Within PBEsol on HSE06 geometries, Ba on Hf's site next to Ba on Hf's site in monoclinic HfO2 (space group P21/c) (charge -1, spin 1/2, about C1 symmetry, nucleus: Ba with 9 O at 2.35 to 3.32 Å, part of the defect, 2.57 Å from the atom with the most spin) (remark: this charge is never the stable one) is found to have a quadrupole coupling eQVzz/h of ¹³⁷Ba of -102 MHz and a net spin on the atom (in its Voronoi cell) of -0.002 electrons.